Calculated properties

When RhClI2 (C2/m) is calculated with LDA (remark: doubtful), the hole mass (harmonic mean over directions) is 2.338 m_e. When the Ge_P defect in rubidium zinc phosphide RbZnP (P-6m2) (1/12 substitution) is calculated with r²SCAN, the theoretical widest gap near the Fermi level is 0.893 eV and the theoretical gap between filled and empty levels is 0.000 eV.